formula  space group  case  functional  remark  result
cobalt disilicide (CoSi2)  Fm-3m, no. 225  beryllium at the silicon position (Be_Si)  optB86b-vdW on r2SCAN geometries  not checked against measurements  Be impurity formation energy, referenced to bulk Be and bulk Si 0.94 eV
a-InGaZnO (In:Ga:Zn = 3:1:2)  -  Zn atom (bonded to 4 O; 2.91 Å from the defect) at interstitial H (charge -1; as a hydroxyl; nearest metals Zn at 2.6 Å, In at 2.8 Å, Ga at 2.8 Å, In at 2.8 Å and Zn at 2.9 Å)  r2SCAN  not checked against measurements; a learned potential made the glass; it may ionize in a larger cell; metals trap two of the electrons, and in HSE06 such forms are almost never as stable as charge +1; without the cell's charged background, about 0.2 eV higher per unit of positive charge; with the core hole its sign may differ  initial-state Zn 1s binding energy relative to the average for zinc in the defect-free film -0.12 eV; initial-state contribution to the Zn 1s binding energy shift, referenced to the same atom with no defect present 0.08 eV
titanium trialuminide (Al3Ti)  I4/mmm, no. 139  unsupported 2.28-nm-thick nanosheet with (112) faces, made, TiAl3-type structure, 10 atomic layers, 300 K, conduction along [11-1]  RPBE on rescaled r2SCAN geometries  not checked against measurements; functionals differ widely on its moments  ballistic conductance per unit width 10.6 G₀/nm; ballistic conductance per unit cross-sectional area 0.355 ×10¹⁵ S/m²; Sharvin conductance per unit area relative to the bulk value 0.707; conductivity relative to bulk at the same constant relaxation time 0.433
Mo_i in amorphous Ti37Al27C36  -  inserted into the largest voids, then relaxed, average over sites  PBEsol on r2SCAN geometries  not checked against measurements; a learned potential made the glass; an estimate, as the glass settled further at some sites  heat of solution relative to bulk Mo 0.23 eV
*Ni(CO)4 decomposition to *Ni(CO)3 + *CO over the Si-terminated (111) facet of NiSi2 already covered by 15.6 Ni adatoms per nm²  -  A = 1.15 nm²  r2SCAN+rVV10//rev-vdW-DF2  this method puts whole depositions too far uphill; an adsorbed state may be short-lived; it may split as it lands  ΔrE for separately adsorbed species -2.89 eV
gas-phase reaction AlH(CH3)2 + CH3CH2OH → AlH(CH3CH2O)(CH3) + CH4  -  -  transition-state theory with Eckart tunneling on ωB97M-V//ωB97X-D3(BJ)  this method missed its lab check on rates; overstated, as the saddle lies below the reactants  log₁₀ reaction probability per collision (100 °C, high-pressure limit) -3.0; log₁₀ reaction probability per collision (200 °C, high-pressure limit) -3.6; log₁₀ reaction probability per collision (300 °C, high-pressure limit) -3.9; log₁₀ reaction probability per collision (400 °C, high-pressure limit) -4.2
a-InGaZnO (In:Ga:Zn = 1:1:4)  -  O atom (bonded to 4 Zn; 2.21 Å from the defect) at an O vacancy (charge +2; the missing O was bonded to 1 In and 2 Zn; nearest metals Zn at 1.9 Å, Zn at 2.2 Å, Zn at 2.6 Å, In at 3.0 Å and In at 3.4 Å)  LAK on r2SCAN geometries  such values missed their lab check; a learned potential made the glass  ¹⁷O quadrupolar coupling constant C_Q 1.57 MHz
short-circuited Ru(0001)/ZrO2(111)/Ru(0001) capacitor with a polar Pca2_1 film  -  6 cation planes thick, hcp Ru strained to fit the film, abrupt single-domain model, polarization counted from cubic fluorite, with 1/2 N added for each outermost cation at its top interface, polarized away from the top interface  PBEsol with a finer k-mesh on r2SCAN+rVV10 geometries  the same calculation in HSE06 missed its lab check  electron barrier height for polarization directed away from the interface 1.64 eV; electron barrier Φe at the interface with positive bound polarization charge 1.60 eV; φBp at the interface where P points from the electrode into the film 2.17 eV; hole injection barrier at the electrode to which the polarization points 2.21 eV
the aqueous reaction HF + HfF3(NH2) → NH3 + HfF4  -  undissociated molecules at 1 mol/L in pure water, no explicit solvent  DLPNO-CCSD(T)/CBS//B3LYP-D4 plus ωB97M-V/SMD solvation  checked against only a few measurements; the continuum hydrates HF too weakly  change in Gibbs energy on reaction at 25 °C -114.9 kJ/mol
β-Si3N4(0001) with 6.0 NH2 and 6.0 NH per nm²  -  etch step (*N)2(*NH)Si(NH2) + HCl(g) + H2O(g) → (*N)2(*NH)SiCl + H2O(g) + NH3(g) (HCl replacing NH2, with H2O as the proton's relay), 1.50 nm² cell  r2SCAN+rVV10  not checked against measurements  energy change of reaction, separated reactants to products after desorption -0.46 eV; E(adsorbed products) − E(separated reactants) -1.23 eV; desorption energy of the two gaseous products together 0.78 eV
pristine RuAl (110) facet  -  C atom (bonded to H, 2 C and Ru, and to Ru of the surface) of intact adsorbed (2,4-dimethylpentadienyl)(ethylcyclopentadienyl)ruthenium, coverage 1.00 × 10¹⁴ cm⁻²  r2SCAN+rVV10  partly dissociated, with a bond stretched by over 18%  bond length d(C-H) 1.14 angstrom; C-C bond distance 1.45 angstrom; bond length d(C-Ru) 2.20 angstrom; length of the C-Ru bond to the substrate 2.25 angstrom; perpendicular height above the outermost heavy atom of the adsorbate-free substrate 2.4 angstrom
glassy Sc2O3  -  one H2 molecule, at one cell's bottleneck, in a ring of 4 Sc and 4 O atoms, centred 1.4 Å from the nearest atom of the undisturbed glass, closest contact H to O 1.59 Å, at the transition state  r2SCAN+rVV10  a learned potential made the glass; bonds of the glass change; for the intact gas, which may also react with the glass; a lower path may be missing  ω_harm of the guest (highest mode, fixed host) 3540 cm-1; harmonic vibrational frequency of the guest's 2nd highest mode with the glass atoms frozen 1470 cm-1; 3rd largest harmonic wavenumber of the guest species with the host immobilized 1070 cm-1; 4th highest harmonic frequency from the guest-only partial Hessian 830 cm-1; 5th highest harmonic frequency from the guest-only partial Hessian 710 cm-1